Li₂O₆SbTa (space group R3̄, No. 148) / DFT (LDA) / computed band gap E_g: 2.80 eV
wurtzite aluminum arsenide (space group P6₃mc, No. 186), keeping the GaAs lattice / PET-MAD-S 1.6 (machine-learned potential) / lowest zone-center optical phonon frequency (negative if imaginary): 77.09 cm-1
Co₂Fe₅NiPd₂ (space group Amm2, No. 38), +2% axial strain in the [100] direction / MACE-MPA-0 (machine-learned potential) / average volume per atom: 12.7 Å^3/atom
Na2LiGa3S3Se3 (space group P31c) / WC (remark: doubtful: it includes the strain energy of another functional's geometry) / energy relative to the P31m ordering with 67% unlike pairs: -1.328 meV per atom